{"compound": "orthorhombic NiYb₂BaO₅(100) slab", "space_group": "Immm", "system": "t_film = 7.4 Å", "method": "PBEsol", "remark": "doubtful: the cells may be in different spin or electronic states, so their differences needn't come from the stated change; 4f levels left out", "ionization energy [eV]": 3.40}
{"compound": "RhNbO4", "space_group": "I41md", "system": "(110) surface, 11.9 Å film", "method": "r2SCAN", "ionization energy [eV]": 6.67}
{"compound": "orthorhombic AlIn₂NP₂(010) slab", "space_group": "Imm2", "system": "t_film = 5.9 Å", "method": "HISS", "ionization energy [eV]": 4.87}
{"compound": "monoclinic GaInCu₂Se₂Te₂(100) slab", "space_group": "C2", "system": "t_film = 5.9 Å", "method": "HSE06", "ionization energy [eV]": 5.22}
{"compound": "tetragonal ZnHgMg₂S₄(100) slab", "space_group": "I-42m", "system": "t_film = 5.7 Å", "method": "PBEsol", "ionization energy [eV]": 5.98}
{"compound": "tetragonal PdCs₂I₂Cl₄(100) slab", "space_group": "I4/mmm", "system": "t_film = 8.0 Å", "method": "HSE06", "ionization energy [eV]": 6.99}
{"compound": "monoclinic V₂Ca₂O₇(110) slab", "space_group": "C2/m", "system": "t_film = 11.2 Å", "method": "r²SCAN+D3(BJ)-ATM", "ionization energy [eV]": 7.02}
{"compound": "monoclinic In₂Sr₂O₅(100) slab", "space_group": "C2/m", "system": "t_film = 9.6 Å", "method": "PBEsol", "ionization energy [eV]": 4.13}
{"compound": "monoclinic TiBr₂", "space_group": "C2/m", "system": "two-dimensional crystal, thickness of 2 layers", "method": "HSE06+D3", "ionization energy [eV]": 4.78}
{"compound": "RbIF", "system": "(101) slab, slab thickness of about 8 Å, indexed in the ordered cell, Rb atoms nearest the surface replaced with K", "method": "HSE06", "ionization energy [eV]": 5.36}
{"compound": "monoclinic NaAsS₂(001) slab", "space_group": "C2/c", "system": "t_film = 13.7 Å", "method": "LDA", "ionization energy [eV]": 5.32}
{"compound": "HfLa₂MgO₆", "system": "(11-20) slab, ~11 Å thick, outermost O replaced by Se", "method": "r2SCAN", "ionization energy [eV]": 7.13}
{"compound": "Sn₃S₄Se₂", "system": "neutral Se_Sn (next to 5 S and 1 Se) in a sheet, 27-atom simulation cell", "method": "PBEsol+D3(BJ)", "ionization energy [eV]": 6.23}
{"compound": "orthorhombic AgLaSrSTe₂(010) slab", "space_group": "Cmcm", "system": "t_film = 7.2 Å", "method": "BEEF-vdW", "ionization energy [eV]": 4.45}
{"compound": "tetragonal CsHS(101) slab", "space_group": "I4/m", "system": "t_film = 12.0 Å", "method": "HSE06", "ionization energy [eV]": 5.08}
{"compound": "GaIn₇Se₈", "system": "two-dimensional crystal", "method": "r2SCAN", "remark": "doubtful", "ionization energy [eV]": 6.22}